| formula | space group | case | lab value | functional | magnetic moment [μB per atom] |
|---|---|---|---|---|---|
| SrFe₂SnO₆ | P4/mmm | - | - | PBEsol | 0.68 |
| Cr₂TaNbO₈ | Imm2 | - | - | PBEsol | 0.50 |
| FeGeSi | Ima2 | spins alternating (100) planes | - | PBEsol | 0.00 |
| CuVSSe | Pmm2 | +1% biaxial strain in the (001) plane, other dimensions held | - | AM05 | 0.50 |
| Fe₃Ni₄ | C2/m | - | - | PBE | 1.49 |
| InBi₂FeO₆ | R3 | - | - | PBEsol | 0.50 |
| KCoF3 | P4/mmm | -3% uniaxial strain along [100] | - | PBEsol | 0.00 |
| CrVO4-type iron(III) phosphate | - | - | - | LDA | 0.77 |
| K₂LiFeF₆ | P-3m1 | - | - | AM05 | 0.50 |
| Ni | Fm-3m | -2.25% uniaxial strain along [110] | unstrained Ni (Fm-3m): saturation moment per atom 0.616 μB (near 0 K) | r²SCAN | 0.70 |
| PbSrRu₂O₆ | Imm2 | - | - | revTPSS | 0.37 |
| MnO2 | P42nm | - | - | revPBE | 0.00 |